Relaxed structures from a DFT study of the reaction In-O + HBr → In-Br + H-O of one molecule with one In-O bond in amorphous In2O3

They can include metastable forms, forms that only their symmetry keeps from distorting, and reference structures, such as a clean host or a free molecule. Many lattices were held, and may come from another functional. Learned potentials proposed many of the starting structures, and made any amorphous part.

A cell of the film with the gas or its products, at a minimum along the reaction's path (1 Br, 1 H, 42 In and 63 O atoms), relaxed in r2SCAN+rVV10:
107
Lattice="11.1558 -0.2414 0.0175 -0.2444 11.0347 -0.1918 0.016 -0.192 11.0832" pbc="T T T"
O 7.71 5.856 0.058
O 2.197 7.416 0.081
O 10.437 3.743 0.196
In 4.244 0.872 0.278
O 0.377 1.034 0.346
O 2.442 10.376 0.479
In 6.483 9.821 0.629
O 5.023 8.125 0.675
O 2.035 4.727 0.909
In 8.842 7.455 0.925
O 2.672 2.165 1.015
In 6.539 4.352 0.957
In 9.703 10.666 0.96
O 5.316 2.565 1.059
In 0.785 6.411 1.214
O 4.864 10.623 1.744
H 5.827 2.14 1.783
O 8.235 9.355 1.83
In 9.504 3.272 1.935
In 3.593 3.741 2.146
O 5.069 5.244 2.106
In 1.684 0.711 2.213
O 10.482 7.142 2.3
In 3.642 8.855 2.271
O 10.138 1.425 2.382
Br 7.446 1.18 2.642
O 7.796 4.143 2.709
O -0.146 10.489 2.727
O 7.889 6.924 2.897
O 1.99 7.603 2.859
O 10.775 4.4 3.113
O 2.827 10.649 3.396
O 4.19 2.343 3.604
In 6.039 6.286 3.641
In 0.391 8.721 3.593
In 5.13 0.544 3.881
O 2.808 4.622 3.865
O 4.496 7.725 3.853
In 7.937 8.854 3.932
O 1.205 1.871 3.976
In 9.753 6.019 4.001
In 10.32 0.857 4.344
O 6.19 10.132 4.444
In 0.971 3.907 4.534
In 7.28 3.376 4.614
In 2.697 6.593 4.651
O 9.801 8.009 4.805
O 8.79 10.442 5.042
O 5.761 4.809 5.114
O 0.63 6.056 5.195
O 6.895 7.534 5.34
In 2.3 0.315 5.419
In 4.183 3.428 5.411
O 8.602 5.036 5.447
O 1.218 9.273 5.43
O 6.072 1.849 5.457
O 8.893 2.187 5.532
In 5.234 8.831 5.738
O 0.266 0.498 6.066
In 7.547 0.521 6.317
O 2.865 2.078 6.341
O 3.783 10.442 6.321
O 2.892 5.094 6.383
O 3.667 7.61 6.362
In 10.196 9.413 6.404
O 0.274 3.499 6.53
In 9.376 3.742 6.947
In 7.936 6.442 6.9
In 2.187 8.847 7.238
In 1.024 5.406 7.339
O 6.399 9.865 7.314
In 4.541 5.957 7.381
O 4.729 3.842 7.592
In 11.096 1.366 7.723
O 9.089 8.044 7.733
O 9.277 -0.001 7.995
O 6.301 6.869 8.019
O 7.751 4.484 8.136
O 10.18 5.473 8.074
O 0.31 9.659 8.072
O 6.839 1.421 8.21
In 5.02 0.005 8.329
In 3.019 2.728 8.265
O 1.423 7.191 8.282
O 9.855 2.655 8.762
In 7.885 9.428 8.773
O 2.877 9.946 8.873
In 6.148 3.287 8.964
O 1.451 1.504 9.105
In 10.742 7.511 9.125
O 1.909 4.235 9.204
O 4.098 6.913 9.24
O 4.409 1.715 9.455
In 8.449 1.367 9.579
In 9.222 4.598 9.883
In 0.994 10.515 9.892
In 6.09 6.667 10.128
O 5.218 10.255 10.094
In 3.551 8.64 10.342
O 5.174 4.682 10.351
In 3.131 5.481 10.412
O 7.506 8.193 10.397
O 7.667 3.032 10.574
O 10.525 9.001 10.684
O 8.339 -0.254 10.793
O 10.351 6.243 10.772
In 1.084 2.831 10.852

A cell of the film after the reaction (1 Br, 1 H, 42 In and 63 O atoms), relaxed in r2SCAN+rVV10:
107
Lattice="11.1558 -0.2414 0.0175 -0.2444 11.0347 -0.1918 0.016 -0.192 11.0832" pbc="T T T"
O 7.712 5.858 0.052
O 2.187 7.404 0.086
O 10.425 3.708 0.172
In 4.244 0.867 0.284
O 0.382 1.024 0.353
O 2.441 10.363 0.498
In 6.481 9.821 0.631
O 5.021 8.127 0.681
O 2.034 4.715 0.905
In 8.848 7.464 0.913
O 2.677 2.159 1.016
In 6.543 4.35 0.951
In 9.698 10.672 0.965
O 5.324 2.559 1.061
In 0.784 6.395 1.24
H 5.842 2.132 1.779
O 8.23 9.362 1.832
O 4.869 10.628 1.753
In 9.51 3.28 1.929
In 3.598 3.741 2.141
O 5.076 5.242 2.104
In 1.683 0.716 2.221
O 10.482 7.167 2.295
In 3.637 8.866 2.275
O 10.14 1.435 2.384
Br 7.45 1.183 2.664
O 7.805 4.15 2.706
O -0.149 10.496 2.735
O 7.888 6.93 2.893
O 1.989 7.606 2.864
O 10.801 4.443 3.061
O 2.826 10.656 3.404
O 4.179 2.346 3.606
In 6.037 6.292 3.637
In 0.391 8.728 3.598
In 5.128 0.551 3.887
O 2.808 4.632 3.854
O 4.498 7.734 3.853
In 7.939 8.859 3.933
O 1.2 1.883 3.978
In 9.743 6.03 3.985
In 10.32 0.861 4.347
In 0.966 3.922 4.514
O 6.189 10.143 4.46
In 7.277 3.381 4.61
In 2.699 6.598 4.652
O 9.801 8.012 4.806
O 8.791 10.445 5.047
O 5.759 4.815 5.112
O 0.626 6.054 5.187
O 6.897 7.537 5.338
In 2.302 0.31 5.43
In 4.178 3.432 5.41
O 8.605 5.039 5.436
O 1.222 9.268 5.436
O 6.065 1.859 5.461
O 8.889 2.189 5.527
In 5.238 8.829 5.747
O 0.268 0.493 6.067
In 7.539 0.521 6.312
O 2.869 2.074 6.344
O 3.782 10.436 6.336
O 2.894 5.096 6.374
O 3.67 7.608 6.364
In 10.197 9.41 6.409
O 0.273 3.5 6.513
In 9.376 3.745 6.937
In 7.934 6.442 6.897
In 2.191 8.843 7.246
In 1.024 5.399 7.332
O 6.404 9.862 7.322
In 4.54 5.956 7.382
O 4.725 3.841 7.592
In 11.099 1.37 7.718
O 9.091 8.037 7.736
O 9.286 -0.006 8.001
O 6.299 6.868 8.02
O 7.749 4.486 8.124
O 10.183 5.47 8.072
O 0.311 9.645 8.078
O 6.839 1.42 8.205
In 5.026 -0.001 8.339
In 3.022 2.716 8.268
O 1.429 7.18 8.282
O 9.85 2.656 8.744
In 7.896 9.426 8.779
O 2.872 9.942 8.887
In 6.149 3.288 8.959
O 1.447 1.495 9.106
In 10.747 7.496 9.127
O 1.907 4.227 9.196
O 4.096 6.914 9.242
O 4.412 1.71 9.46
In 8.451 1.368 9.57
In 9.221 4.595 9.876
In 0.988 10.504 9.899
In 6.086 6.667 10.131
O 5.214 10.253 10.102
O 5.17 4.682 10.349
In 3.121 5.477 10.405
O 7.503 8.194 10.401
In 3.543 8.631 10.353
O 7.663 3.034 10.563
O 10.504 8.995 10.682
O 8.337 -0.247 10.796
O 10.357 6.227 10.777
In 1.087 2.822 10.851

A cell of the film after the reaction (1 Br, 1 H, 42 In and 63 O atoms), relaxed in r2SCAN+rVV10:
107
Lattice="11.1558 -0.2414 0.0175 -0.2444 11.0347 -0.1918 0.016 -0.192 11.0832" pbc="T T T"
In 4.446 0.856 0.24
O 10.274 3.415 0.198
O 7.656 5.553 0.164
O 2.58 10.419 0.21
O 0.29 0.945 0.265
O 2.422 7.468 0.292
O 5.13 7.964 0.514
In 6.526 9.615 0.459
In 9.753 10.275 0.564
O 2.765 2.137 0.757
O 2.019 4.684 0.915
In 6.471 3.941 0.997
In 8.76 7.166 0.999
In 0.789 6.404 1.309
O 5.323 2.25 1.612
O 8.207 9.179 1.676
O 4.962 10.457 1.67
In 1.77 0.657 1.965
In 3.532 8.645 2.01
Br 8.208 1.074 2.145
In 9.68 3.324 2.142
O 5.007 5.031 2.123
In 3.497 3.51 2.172
O 10.516 7.458 2.188
O 10.84 10.326 2.416
O 7.755 4.028 2.701
O 0.625 2.344 2.758
O 10.917 4.856 2.778
O 1.95 7.355 2.929
O 7.956 6.82 2.953
O 2.318 10.127 3.038
In 5.387 0.873 3.359
In 0.536 8.911 3.424
In 5.997 6.315 3.458
O 3.369 1.613 3.594
O 4.548 7.795 3.64
In 8.028 8.925 3.808
In 10.401 0.791 3.89
O 2.777 4.356 3.938
In 9.913 6.198 4.033
O 9.846 2.805 4.235
O 6.266 10.461 4.335
In 0.734 3.88 4.356
In 2.679 6.459 4.643
In 7.191 3.725 4.681
O 9.835 8.155 4.722
O 8.904 10.588 4.833
O 5.725 2.275 4.859
In 2.542 0.331 5.128
H 9.114 2.509 5.051
O 5.636 5.126 5.2
O 0.61 5.985 5.202
O 6.911 7.726 5.2
In 5.167 8.956 5.403
O 1.103 9.362 5.359
O 0.529 0.869 5.461
In 4.044 3.413 5.455
O 8.727 5.119 5.471
O 8.284 2.365 5.927
O 3.773 10.46 6.113
In 7.559 0.37 6.236
O 3.683 7.648 6.192
In 10.224 9.552 6.314
O 2.951 5.14 6.382
O 2.809 2.042 6.529
O 0.338 3.574 6.46
In 7.91 6.551 6.708
In 2.188 8.94 7.024
In 9.458 3.742 7.051
In 4.663 6.025 7.226
O 6.218 9.721 7.156
In 0.503 1.638 7.406
In 1.121 5.418 7.365
O 4.843 3.864 7.528
O 9.229 7.956 7.614
O 9.03 -0.318 7.728
O 0.479 10.515 7.677
O 6.79 1.294 8.017
O 6.399 6.942 8
O 1.277 7.403 8.097
In 5.008 -0.035 8.212
O 7.822 4.514 8.228
O 10.342 5.281 8.276
In 3.192 2.86 8.424
O 10.034 2.325 8.558
In 7.696 9.137 8.56
O 2.97 9.878 8.673
In 6.255 3.178 8.861
In 10.626 7.259 9.128
O 1.627 1.677 9.19
O 1.993 4.395 9.186
O 4.126 6.753 9.176
In 8.549 1.134 9.32
O 4.577 1.67 9.438
In 1.139 10.639 9.683
In 9.179 4.399 9.976
O 5.289 10.134 9.97
In 6.171 6.42 10.09
In 3.648 8.581 10.143
O 7.67 7.905 10.295
O 10.855 8.928 10.305
O 8.127 10.496 10.31
O 7.607 2.724 10.44
O 5.19 4.483 10.369
In 3.241 5.44 10.557
In 1.041 2.812 10.886
O 10.336 6.073 10.876

A cell of the film after the reaction (1 Br, 1 H, 42 In and 63 O atoms), relaxed in r2SCAN+rVV10:
107
Lattice="11.0114 0.0667 -0.1634 0.0667 11.1429 -0.1316 -0.1634 -0.1316 11.095" pbc="T T T"
O 8.714 7.857 -0.103
O 6.452 5.578 -0.005
In 6.181 3.532 0.068
In 4.437 9.727 0.289
O 4.051 3.875 0.443
O 3.298 0.548 0.518
O 0.329 7.902 0.594
In 7.613 0.778 0.675
O 0.421 10.636 0.665
In 9.753 3.374 0.784
O 3.054 8.481 1.133
In 4.648 5.867 1.229
In 9.988 6.588 1.242
In 7.2 8.423 1.223
O 0.809 2.239 1.402
In 2.07 3.954 1.422
O 8.46 10.105 1.38
O 6.191 2.068 1.613
O 10.999 4.812 1.956
O 2.639 5.919 2.038
In 1.304 9.204 2
O 9.027 1.68 2.095
O 5.672 7.436 2.232
O 5.387 10.188 2.155
In 4.395 1.097 2.298
O 8.333 4.398 2.558
O 8.453 7.242 2.602
O 5.595 4.653 2.784
O 2.983 2.799 2.947
In 9.263 10.962 3.112
In 1.321 1.387 3.241
O 0.142 7.598 3.218
In 7.335 2.675 3.344
O 0.338 10.588 3.374
In 6.918 6.048 3.513
In 4.659 8.827 3.592
O 2.97 0.175 3.72
In 10.087 4.414 3.786
O 2.556 8.572 3.849
In 1.879 6.538 3.917
O 5.367 1.853 4.104
In 4.428 3.717 4.205
In 9.574 7.875 4.385
O 8.102 1.084 4.524
O 0.237 2.638 4.527
O 8.455 9.602 4.57
O 5.464 7.147 4.865
O 2.996 5.009 4.977
O 8.69 3.634 5.129
In 1.262 9.737 5.117
O 0.358 5.545 5.182
O 8.184 6.523 5.264
O 5.215 9.906 5.362
In 4.051 0.713 5.521
O 5.821 4.455 5.743
In 9.683 1.889 5.805
In 7.106 11.008 5.785
In 1.472 3.765 6.011
O 10.886 8.488 6.009
O -0.055 0.091 6.145
O 2.805 2.219 6.316
In 4.263 6.002 6.383
O 2.623 7.435 6.359
In 6.821 7.785 6.365
O 2.604 10.641 6.424
O 5.687 1.242 6.729
In 8.235 4.906 6.709
In 0.797 6.65 7.104
In 3.802 9.126 7.148
O 8.61 0.684 7.202
O -0.003 2.776 7.346
O 7.597 9.446 7.259
In 9.904 10.071 7.316
In 5.815 3.139 7.459
In 1.347 1.058 7.567
O 10.006 5.599 7.637
O 5.112 7.625 7.623
O 1.807 4.792 7.832
O 7.84 3.322 7.972
O 7.36 6.412 8.045
O 4.694 4.904 8.136
O 4.845 10.52 8.283
O 9.869 8.616 8.788
O -0.055 0.183 8.942
In 8.874 1.723 8.989
In 0.058 4.206 9.116
In 6.651 9.923 9.098
In 9.053 6.685 9.243
O 0.765 6.939 9.168
H 0.215 7.773 9.207
O 2.307 1.908 9.312
O 5.096 2.662 9.39
In 5.618 6.494 9.381
Br 2.297 9.405 9.376
In 3.238 4.135 9.472
In 4.124 0.883 9.697
O 8.402 10.938 9.824
O 10.473 2.565 10.034
O 3.745 6.269 10.343
O 5.881 8.415 10.446
O 1.479 4.655 10.617
O 9.636 5.161 10.588
In 0.967 0.918 10.748
In 9.785 9.492 10.698
O 5.705 -0.054 10.811
O 7.878 2.5 10.759
In 1.878 6.825 10.974

A cell of the film after the gas was taken out (42 In and 63 O atoms), relaxed in r2SCAN+rVV10:
105
Lattice="11.0114 0.0667 -0.1634 0.0667 11.1429 -0.1316 -0.1634 -0.1316 11.095" pbc="T T T"
O 8.89 8.063 -0.2
O 6.367 5.694 -0.002
In 4.465 9.758 0.035
In 6.113 3.661 0.291
O 3.966 4.008 0.447
O 3.334 0.632 0.492
O 0.404 7.882 0.562
In 7.58 0.797 0.719
In 9.774 3.377 0.745
O 3.028 8.456 0.703
O 0.524 10.586 0.666
In 7.29 8.327 1.139
In 4.488 6.099 1.16
In 10.073 6.622 1.236
O 0.818 2.283 1.384
In 2.044 4.051 1.443
O 6.166 2.055 1.701
O 8.079 10.177 1.704
In 1.428 9.111 1.934
O 10.914 4.776 1.974
O 5.177 10.227 2.006
O 9.063 1.74 2.112
O 2.625 5.937 2.18
O 5.701 7.503 2.2
In 4.365 1.06 2.321
O 5.507 4.772 2.622
O 8.486 7.245 2.578
O 8.223 4.371 2.715
O 3.032 2.768 2.902
In 9.476 11.017 2.889
In 1.331 1.422 3.231
O 0.153 7.563 3.216
O 0.428 10.523 3.374
In 7.415 2.542 3.473
In 6.906 6.029 3.488
O 2.66 8.585 3.646
In 4.769 8.871 3.554
O 2.915 0.207 3.804
In 10.032 4.397 3.843
In 1.889 6.538 4.049
In 4.494 3.762 4.08
O 5.438 1.873 4.221
In 9.582 7.838 4.395
O 8.245 0.799 4.532
O 0.244 2.618 4.541
O 5.577 7.221 4.863
O 3.027 4.869 5.002
In 1.522 9.659 5.101
O 8.688 3.434 5.189
O 0.331 5.463 5.217
O 8.254 6.389 5.206
O 5.236 10.084 5.208
In 4.022 0.795 5.507
O 8.364 9.245 5.454
O 5.898 4.44 5.694
In 9.785 1.778 5.835
In 7.067 11.05 5.913
O -0.005 8.411 6.047
O 0.13 0.062 6.133
In 1.483 3.739 6.064
O 2.484 7.315 6.052
In 4.258 6.054 6.275
O 2.804 2.196 6.439
In 6.964 7.848 6.402
O 2.777 10.536 6.514
In 8.16 4.844 6.677
O 5.486 1.108 7.05
In 0.77 6.674 7.139
In 10.021 9.982 7.062
O 8.666 0.584 7.285
In 4.357 9.47 7.327
O 0.069 2.638 7.398
In 5.686 3.136 7.454
O 6.516 9.669 7.476
In 1.464 0.914 7.65
O 9.986 5.496 7.642
O 4.98 7.546 7.551
O 7.725 3.265 7.944
O 1.736 4.848 7.887
O 4.623 4.881 8.029
O 7.385 6.436 8.011
O 9.047 8.808 8.464
O 0.353 10.784 8.861
O 0.409 7.504 9.039
In 8.652 1.747 9.059
In 0.028 4.07 9.091
O 3.698 10.171 9.136
In 9.174 6.725 9.187
O 2.286 1.961 9.337
In 5.607 6.465 9.286
In 7.262 9.684 9.379
O 5.1 2.787 9.496
In 3.212 4.164 9.474
In 4.199 0.985 9.727
O 10.419 2.413 9.979
In 10.375 9.415 10.145
O 8.727 11.041 10.077
O 3.678 6.283 10.171
O 5.966 8.35 10.412
O 5.9 -0.056 10.536
In 1.771 6.933 10.521
O 1.39 4.742 10.587
O 9.599 5.173 10.598
In 1.067 0.902 10.793
O 7.804 2.597 10.855

A cell of the film with the gas or its products, at a minimum along the reaction's path (1 Br, 1 H, 42 In and 63 O atoms), relaxed in r2SCAN+rVV10:
107
Lattice="11.1558 -0.2414 0.0175 -0.2444 11.0347 -0.1918 0.016 -0.192 11.0832" pbc="T T T"
In 4.08 6.063 0.026
O 7.903 5.472 0.129
O 2.494 7.491 0.056
O 10.25 2.995 0.156
In 1.109 2.874 0.31
In 4.536 0.976 0.526
O 2.683 10.444 0.542
O 0.446 0.855 0.625
In 6.551 9.634 0.601
O 1.863 4.891 0.663
In 8.741 7.24 0.852
O 5.014 8.13 0.929
In 9.738 10.415 0.948
In 6.6 3.961 0.974
In 0.853 6.8 1.074
O 2.839 2.182 1.326
O 4.947 5.242 1.777
O 8.221 9.163 1.778
O 5.141 10.659 1.825
O 5.489 2.343 1.94
In 9.558 2.777 2.049
O 10.368 7.173 2.204
In 3.555 8.984 2.211
In 1.737 0.542 2.314
O 9.004 0.862 2.44
In 3.882 3.553 2.609
O 7.873 3.873 2.645
O 7.647 6.765 2.667
O 10.582 4.439 2.793
O 1.887 7.806 2.753
O -0.165 10.361 2.809
O 0.467 2.196 3.103
O 2.902 10.642 3.446
O 2.548 4.81 3.459
In 5.819 6.285 3.455
In 9.295 5.796 3.598
In 5.151 0.683 3.769
O 4.373 7.768 3.816
In 0.168 8.469 3.816
In 7.865 8.815 3.845
In 10.166 0.733 4.197
O 3.401 2.102 4.237
In 0.817 3.997 4.152
O 5.334 4.437 4.364
In 7.143 3.29 4.495
In 2.751 6.62 4.511
O 6.214 10.23 4.463
O 0.675 6.426 4.783
O 9.444 7.615 4.763
O 8.858 10.266 5.019
O 6.719 7.512 5.072
O 5.926 1.829 5.338
O 8.316 4.882 5.281
O 8.722 2.085 5.386
In 2.393 0.5 5.465
O 0.929 9.445 5.504
In 5.149 8.816 5.673
O 0.355 0.948 5.781
In 4.042 3.38 5.761
O 0.188 3.805 6.109
In 7.514 0.415 6.234
O 2.868 5.173 6.233
O 3.707 10.527 6.299
In 8.223 6.72 6.451
O 3.584 7.672 6.451
In 10.245 9.816 6.577
In 9.313 3.705 6.813
In 0.781 5.829 6.767
O 2.664 2.131 6.983
In 2.168 9.104 7.16
O 6.149 9.682 7.328
O 9.903 5.76 7.406
O 6.445 6.516 7.524
O 4.918 3.861 7.562
In 0.601 1.905 7.655
In 4.256 6.016 7.707
O 9.191 8.258 7.699
O 8.944 -0.191 7.838
O 0.541 10.698 7.932
O 1.153 7.513 7.992
O 6.782 1.256 8.069
O 9.884 2.325 8.338
In 4.986 0.03 8.368
O 7.954 4.33 8.447
In 7.658 9.292 8.708
In 3.258 3.047 8.831
In 6.31 3.069 8.919
O 2.962 9.948 8.892
Br 0.639 4.547 9.048
In 10.567 7.423 9.078
O 3.203 5.005 9.366
O 4.82 7.11 9.446
In 8.62 1.133 9.455
In 6.789 6.091 9.5
O 1.704 1.793 9.583
O 4.624 1.718 9.688
In 1.17 10.632 9.943
In 9.337 4.21 10.047
O 5.363 10.266 10.145
O 5.596 4.482 10.322
O 7.599 7.887 10.282
In 3.821 8.716 10.303
O 8.199 10.515 10.505
O 7.632 2.551 10.601
O 10.833 8.946 10.55
O 10.343 6.154 10.707
H 2.014 4.884 10.779

A cell of the film after the reaction (1 Br, 1 H, 42 In and 63 O atoms), relaxed in r2SCAN+rVV10:
107
Lattice="11.1558 -0.2414 0.0175 -0.2444 11.0347 -0.1918 0.016 -0.192 11.0832" pbc="T T T"
O 2.524 7.558 0.007
O 7.847 5.481 0.128
O 10.257 3.066 0.223
In 1.129 2.986 0.259
In 4.555 1.006 0.502
O 2.717 10.495 0.533
O 0.469 0.912 0.606
In 6.598 9.701 0.63
O 1.796 5.014 0.908
In 0.793 7.022 0.907
In 8.686 7.253 0.87
In 6.562 3.98 0.952
O 5.07 8.212 0.954
In 9.802 10.412 0.96
O 2.853 2.264 1.278
O 4.856 5.267 1.71
O 8.258 9.178 1.799
O 5.162 10.722 1.804
O 5.518 2.353 1.912
H 1.995 4.966 1.905
In 9.527 2.772 2.079
O 10.35 7.123 2.209
In 3.553 8.993 2.183
In 1.767 0.595 2.291
O 9.029 0.848 2.452
In 3.941 3.537 2.639
O 7.842 3.897 2.629
O 7.636 6.768 2.675
O 1.869 7.822 2.707
O -0.127 10.352 2.8
O 10.524 4.322 3.01
O 0.537 2.149 3.192
O 2.481 4.798 3.351
In 5.779 6.303 3.374
O 2.916 10.647 3.426
In 9.279 5.788 3.617
In 5.163 0.668 3.771
O 4.346 7.769 3.804
In 0.169 8.446 3.814
In 7.865 8.803 3.858
In 10.191 0.71 4.203
O 3.409 2.097 4.215
In 0.849 3.933 4.263
O 5.326 4.435 4.3
In 7.162 3.301 4.493
In 2.733 6.608 4.468
O 6.226 10.222 4.453
O 0.693 6.413 4.833
O 9.444 7.606 4.769
O 8.869 10.255 5.029
O 6.702 7.485 5.061
O 5.941 1.832 5.319
O 8.301 4.879 5.318
In 2.379 0.464 5.445
O 8.743 2.092 5.398
O 0.943 9.436 5.505
In 4.096 3.329 5.746
In 5.15 8.808 5.655
O 0.349 0.927 5.821
O 2.907 5.135 6.128
In 7.538 0.413 6.233
O 0.247 3.773 6.233
O 3.714 10.513 6.279
O 3.59 7.659 6.445
In 8.229 6.717 6.466
In 10.264 9.824 6.59
In 9.326 3.717 6.84
In 0.847 5.802 6.83
O 2.688 2.099 6.947
In 2.186 9.097 7.175
O 6.172 9.69 7.292
O 9.943 5.762 7.401
O 5 3.844 7.499
In 4.332 6.005 7.616
O 6.468 6.57 7.565
In 0.615 1.916 7.667
O 9.182 8.273 7.698
O 8.969 -0.178 7.854
O 1.162 7.517 8.006
O 0.565 10.669 7.965
O 6.809 1.256 8.06
In 5.006 0.026 8.341
O 9.92 2.365 8.39
O 7.957 4.362 8.454
In 7.644 9.308 8.716
In 3.293 3.02 8.768
In 6.34 3.069 8.906
O 3.019 9.933 8.899
O 3.187 4.995 9.113
In 10.557 7.454 9.053
Br 0.661 4.657 9.239
In 8.65 1.14 9.469
O 4.778 7.023 9.474
O 1.719 1.826 9.56
In 6.722 6.109 9.56
O 4.637 1.703 9.653
In 1.23 10.644 9.964
In 9.325 4.23 10.059
O 5.448 10.283 10.109
O 5.512 4.427 10.299
O 7.575 7.915 10.289
In 3.939 8.709 10.298
O 8.276 10.517 10.516
O 7.645 2.562 10.598
O 10.962 8.891 10.629
O 10.24 6.234 10.69
In 3.834 5.698 10.983

A cell of the film after the gas was taken out (42 In and 63 O atoms), relaxed in r2SCAN+rVV10:
105
Lattice="11.1558 -0.2414 0.0175 -0.2444 11.0347 -0.1918 0.016 -0.192 11.0832" pbc="T T T"
O 10.271 6.365 -0.094
O 2.08 7.364 -0.024
O 10.418 3.574 0.171
O 7.679 5.603 0.169
In 4.406 0.873 0.365
O 0.283 1.104 0.383
O 2.518 10.394 0.419
In 6.446 9.642 0.564
O 4.907 8.047 0.67
In 9.575 10.611 0.84
O 2.756 2.136 0.97
O 2.08 4.698 0.983
In 6.6 3.945 1.057
In 8.727 7.273 1.065
In 0.749 6.387 1.36
O 5.418 2.265 1.688
O 8.124 9.257 1.812
O 4.98 10.566 1.82
In 9.771 3.034 2.026
In 1.618 0.722 2.066
O 5.134 5.058 2.12
In 3.616 3.602 2.22
In 3.586 8.874 2.169
O 9.023 1.133 2.361
O 10.472 7.435 2.413
O 10.845 10.376 2.58
O 7.937 3.828 2.714
O 10.827 4.713 2.841
O 1.995 7.502 2.82
O 7.88 6.797 2.969
O 0.477 2.373 3.147
O 2.351 10.348 3.24
In 0.597 8.989 3.439
In 5.581 0.973 3.46
In 5.934 6.304 3.572
O 4.452 7.804 3.769
O 3.658 1.902 3.875
O 2.878 4.53 3.934
In 7.918 8.83 3.921
In 10.161 0.845 4.143
In 9.887 6.142 4.051
In 0.894 4.018 4.392
O 6.282 10.397 4.398
In 7.413 3.581 4.695
In 2.696 6.615 4.668
O 8.892 10.373 4.954
O 5.721 4.898 5.13
In 2.613 0.536 5.188
O 6.08 2.062 5.176
O 0.666 6.041 5.172
O 6.694 7.611 5.25
O 9.401 7.805 5.195
O 0.885 9.036 5.445
O 0.535 0.734 5.539
O 8.88 2.167 5.51
In 4.178 3.425 5.48
O 8.76 5.029 5.522
In 5.122 9.004 5.533
In 7.592 0.465 6.238
O 3.703 10.51 6.228
O 3.653 7.711 6.324
O 0.39 3.586 6.412
O 2.995 5.189 6.409
In 10.187 9.442 6.436
O 2.796 2.144 6.568
In 8.098 6.706 6.637
In 9.526 3.649 7.027
In 2.136 9.047 7.091
In 4.716 6.048 7.25
O 6.208 9.7 7.287
In 0.549 1.598 7.434
In 1.142 5.471 7.381
O 4.879 3.863 7.574
O 9.026 -0.285 7.801
O 0.473 10.462 7.767
O 9.252 7.998 7.908
O 6.832 1.326 8.04
O 6.546 6.703 7.988
O 1.304 7.441 8.147
In 5.026 -0.047 8.348
O 7.935 4.265 8.256
O 10.382 5.309 8.304
In 3.248 2.86 8.459
O 10.14 2.276 8.562
In 7.736 9.225 8.715
O 2.915 9.921 8.811
In 6.275 3.174 8.951
O 1.699 1.628 9.236
O 2.009 4.36 9.215
O 4.227 6.801 9.229
In 10.76 7.345 9.313
In 8.59 1.185 9.36
O 4.607 1.687 9.54
In 1.044 10.644 9.827
In 9.22 4.47 9.979
In 6.181 6.395 10.089
O 5.204 10.167 10.111
In 3.515 8.555 10.239
O 5.192 4.473 10.417
O 7.492 7.985 10.423
O 7.681 2.726 10.544
O 10.668 9.084 10.505
O 8.029 10.624 10.453
In 3.231 5.47 10.554
In 1.139 2.89 10.836

A cell of the film after the reaction (1 Br, 1 H, 42 In and 63 O atoms), relaxed in r2SCAN+rVV10:
107
Lattice="11.0326 0.1189 -0.1211 0.1202 11.4034 -0.1366 -0.1226 -0.1391 10.7845" pbc="T T T"
In 4.689 6.966 -0.081
O 10.399 11.486 0.099
O 10.008 3.483 0.344
In 10.382 6.675 0.324
In 0.512 9.615 0.319
O 6.516 7.749 0.444
O 4.115 3.133 0.55
H 6.803 5.001 0.578
O 1.236 7.608 0.572
O 4.129 0.149 0.677
In 8.193 2.789 0.816
In 2.303 4.355 0.766
O 9.753 8.744 1.109
O 7.22 10.325 1.07
In 0.19 1.828 1.289
O 4.036 8.653 1.279
O 6.689 1.505 1.476
Br 5.538 5.803 2.108
O 9.761 6.053 2.157
In 6.02 8.844 2.178
O 1.589 9.818 2.163
In 8.618 11.228 2.205
In 5.362 2.89 2.261
O 9.527 1.591 2.373
O 1.216 3.475 2.416
O 2.412 5.782 2.365
In 2.265 7.856 2.426
In 3.432 10.976 2.422
O 1.554 0.946 2.619
O 7.507 3.516 2.825
O 4.338 1.282 3.239
In 9.626 8.097 3.201
In 0.469 5.197 3.384
O 7.514 8.237 3.402
In 8.222 5.327 3.473
O 5.115 10.086 3.57
O 9.893 10.172 3.646
In 2.573 2.443 3.748
O 4.209 3.75 3.766
O 0.59 7.493 3.812
In 0.732 10.977 3.803
O 7.73 0.534 4.244
In 8.947 2.418 4.223
In 3.774 5.679 4.178
O 3.413 7.703 4.245
O 10.025 4.232 4.332
O 2.631 10.879 4.522
In 5.702 0.497 4.64
O 6.501 5.645 4.691
O 9.148 6.698 4.756
O 1.784 5.267 5.014
O 10.496 1.068 5.106
In 3.921 9.437 5.334
In 7.204 7.488 5.414
In 9.138 10.94 5.598
O 2.33 2.332 5.771
In 1.308 7.224 5.8
O 5.427 2.126 5.86
O 8.123 3.347 5.917
In 6.04 4.056 5.922
O 4.306 5.213 6.223
O 8.14 9.198 6.204
O 5.024 10.987 6.306
In 9.635 5.087 6.377
O 5.47 8.31 6.466
O 2.361 8.831 6.618
In 0.595 1.649 6.836
In 2.357 4.287 6.806
O 10.791 6.793 6.939
In 3.939 1.421 7.116
O 10.518 10.451 7.139
O 7.993 6.546 7.152
O 7.776 0.382 7.251
O 0.358 3.742 7.257
O 2.331 6.265 7.511
In 4.321 6.934 7.499
In 6.591 10.065 7.452
In 9.47 8.148 7.745
O 2.105 0.549 7.876
In 7.927 2.397 7.855
O 6.313 3.729 8.023
In 1.397 9.996 7.989
O 10.147 1.734 8.225
O 3.191 3.115 8.29
O 9.002 4.24 8.347
In 7.477 5.517 8.889
O 8.384 9.629 8.852
In 9.335 0.019 9.041
O 5.473 6.019 8.98
O 4.802 1.334 9.127
O 0.247 8.498 9.1
In 10.769 3.549 9.207
O 3.459 7.962 9.22
In 1.597 6.786 9.346
O 5.738 9.96 9.344
In 4.769 3.814 9.462
O 8.843 6.954 9.688
O 7.803 1.377 9.816
In 2.875 1.241 9.983
O 1.961 10.546 9.974
O 0.54 5.151 10.215
O 3.222 5.363 10.178
In 3.859 9.678 10.22
In 6.034 0.355 10.54
O 1.31 2.415 10.506
O 6.86 4.223 10.647
In 7.94 8.691 10.588
